Computed values

When a surface N atom (bonded to 4 Ga; 2.8 Å below the surface's top heavy atom; one of 12 alike) of partially Cl-terminated GaN(0001) (three Cl to every four top Ga atoms) is calculated with r2SCAN ΔSCF on r2SCAN+rVV10 geometries (remark: its lab check passed, but had no case like this; the slab has an unscreened polarization field; the slab's own field lowers the top's lines by roughly 0.2 eV against the substrate's), the core-level N 1s binding-energy shift (relative to the substrate's own line) is -0.05 eV and the initial-state part of the N 1s shift (relative to the substrate's own line) is -0.12 eV. When the gas-phase reaction ZnCpCl → ZnCl + Cp is calculated with a collision-limit estimate on ωB97M(2)//PBE0-D3(BJ) (remark: not checked against measurements), the log10 of an upper bound on the high-pressure rate constant in s⁻¹ (200 °C) is -13.4, the log10 of an upper bound on the high-pressure rate constant in s⁻¹ (300 °C) is -7.7 and the log10 of an upper bound on the high-pressure rate constant in s⁻¹ (400 °C) is -3.7. When an In atom (with a share of the trapped electrons; neighbours O at 2.15, 2.18, 2.21, 2.22 and 2.25 Å; nearest metal In at 2.89 Å; 2.55 Å from the defect) at interstitial H (charge -1; as a hydroxyl; nearest metals Zn at 2.3 Å, Zn at 2.5 Å, In at 2.5 Å, In at 2.8 Å and Ga at 3.0 Å) in amorphous oxide with a metal composition of In:Ga:Zn = 3:1:1 is calculated with HSE06 on r2SCAN geometries (remark: such values missed their lab check, which had only other elements; a learned potential made the glass; metals trap two of the electrons, and in HSE06 such forms are almost never as stable as charge +1; includes a lasting rearrangement of the glass), the quadrupole coupling C_Q of ¹¹⁵In is 142 MHz and the field-gradient asymmetry η is 0.73. When an In atom (bonded to 4 O and 1 H; to 5 O without the defect; 2.06 Å from the defect) at interstitial H (charge -1; as H on metal; nearest metals Zn at 1.6 Å, In at 2.1 Å, Ga at 2.4 Å, Ga at 3.1 Å and Ga at 3.2 Å) in amorphous oxide with a metal composition of In:Ga:Zn = 1:3:2 is calculated with r²SCAN (remark: not checked against measurements; a learned potential made the glass; usually not the lowest form at this charge; includes a lasting rearrangement of the glass; without the cell's charged background, about 0.2 eV higher per unit of positive charge; with the core hole its sign may differ), the initial-state In 1s binding-energy shift (relative to its element's mean in the defect-free film) is 0.38 eV and the initial-state In 1s binding-energy shift (relative to the same atom without the defect) is 0.20 eV.